Within HSE06+D3, BiAsSe₃ (Pnma, no. 62) is found to have a computed energy gap of 1.06 eV. Within r²SCAN, Li₅Ti₈O₁₆ (P1, no. 1) is found to have a computed energy gap of 0.00 eV.